Cu on Rh(100), at 410 K and 0.05 ML/s
functional: PBE hop and exchange barriers with kinetic Monte Carlo
fraction of atoms intermixed into the seed by exchange: 0.0 %

tetragonal Ba$_{2}$CuO$_{4}$ (I4/mmm)
functional: r2SCAN
formation energy: -1.9 eV/atom